Computed values

compound, symmetry, system, theory, result
Ru, -, "point defect Zn_{Ru}, sublattice concentration 1/36", r2SCAN, density of states within about 0.4 eV of the Fermi level 0.801 states/eV per atom
GaBAsSb, No. 25, "point defect Ga_{Sb}^{×}, periodic cell with 32 atoms", r2SCAN+SOC, density of states within about 0.4 eV of the Fermi level 0.081 states/eV per atom
Sc2PdAg, No. 123, -, PBEsol, density of states within about 0.4 eV of the Fermi level 0.841 states/eV per atom
CaNi4O8, No. 166, -, r2SCAN, density of states within about 0.4 eV of the Fermi level 0.292 states/eV per atom; spin polarisation near the Fermi level 13.07 %; largest spin moment on one atom 1.685 μB
TiNb4TaC6, P1, "neutral C vacancy (next to 5 Nb and 1 Ta), 36-atom cell", HSE12s, density of states within about 0.4 eV of the Fermi level 0.278 states/eV per atom
ScCu5Sn2, No. 123, -, r2SCAN, density of states within about 0.4 eV of the Fermi level 0.315 states/eV per atom
Pt3In4, No. 166, "point defect Cd_{In} (7-fold site), sublattice concentration 1/16", r2SCAN, density of states within about 0.4 eV of the Fermi level 0.389 states/eV per atom
orthorhombic MnAl6, -, "point defect Ag_{Mn}, sublattice concentration 1/6", HSE06, density of states within about 0.4 eV of the Fermi level 0.236 states/eV per atom